ZrCo₅Al₂ intermetallic (space group R3̄m) by r²SCAN (remark: doubtful) → magnetic moment 0.8 μ_B/atom
MnIr₄CuCd₂ intermetallic (space group P4/mmm) by GGA-PBEsol (remark: doubtful: it relaxed to a cell whose proportions differ from the given one's by over 8%) → magnetic moment 0.0 μ_B/atom
TiWAl10 (space group P312), +1.5% biaxial strain in the (0001) plane by SCAN+rVV10 (remark: doubtful) → magnetic moment 0.1 μ_B/atom
barium platinum nickel antimonide Ba₂PtNiSb₂ (space group P6̄m2) by HSEsol → magnetic moment 0.1 μ_B/atom
Ti3Co5 (space group Cmmm), +0.5% uniaxial strain along [001] by GGA-PBEsol → magnetic moment 0.1 μ_B/atom
IrCo₂Cu₂Al intermetallic (space group Imm2), under 3 GPa pressure by HSE → magnetic moment 0.8 μ_B/atom
As₄Nb₃Te₄V (space group C2), under 6 GPa pressure by r²SCAN → magnetic moment 0.2 μ_B/atom
TiCoIrCu intermetallic (space group P4₂22), lattice fixed to that of TiCoIrAl by r²SCAN (remark: doubtful) → magnetic moment 0.3 μ_B/atom
PdNi5 (space group C2/m), spins ferromagnetic by SOGGA → magnetic moment 0.6 μ_B/atom
Mn4NiIn5 (space group P4/mmm) by GGA-PBEsol → magnetic moment 1.1 μ_B/atom
ClEuH (space group P4/nmm), uniaxial strain ε = -1% along [110] by MVS → magnetic moment 2.3 μ_B/atom
FePdS2 (space group P-6m2), -2% uniaxial strain along [0001] by GGA-PBEsol (remark: doubtful) → magnetic moment 0.2 μ_B/atom